DFT results

1. Cu₂RhSc (Pma2): r²SCAN ΔEf -0.49 eV atom⁻¹